{"compound": "Q³ α-cristobalite SiO₂(101) surface (4.9 SiOH nm⁻²)", "system": "band of the symmetric Si-C stretch of CH3 bonded to Si (mixed with the symmetric Si-O stretch of O bonded to two Si; one mode per cell) at the reacting site before the step O-SiMe3* + ZrCp(NMe2)3 → O-Zr(C5H5)(NMe2)2* + SiMe3(NMe2) (earlier: SiMe3(NMe2) binds at O-H and loses NMe2 as HNMe2), 1.6 nm² surface cell", "method": "PBEsol", "average length of the stretching bonds [Å]": 1.864}